DFT results

interstitial H in amorphous SnO2, charge -1, as a hydroxyl whose O is bonded to Sn at 2.09 Å, Sn at 2.21 Å, with the next O 1.47 Å from H
functional: r²SCAN
remark: a learned potential made the glass; this method's wavenumbers just missed their lab check
harmonic O–H bond-stretching wavenumber: 2433 1/cm
r(O–H): 1.035 Å
Bader atomic charge of H: 0.63 e